Simulation summary

amorphous InGaZnO₄ (a-InGaZnO₄), O atom (bonded to 3 In and 1 Zn; 3.37 Å from the defect) at an O vacancy (charge +2; the missing O was bonded to 3 In and 1 Ga; nearest metals Ga at 2.1 Å, In at 2.3 Å, In at 2.4 Å, In at 2.5 Å and Zn at 3.1 Å) by r2SCAN meta-GGA (remark: such values missed their lab check; a learned potential made the glass; includes a lasting rearrangement of the glass) => NQCC C_Q for ¹⁷O -3.57 MHz, asymmetry parameter η of the electric field gradient tensor 0.43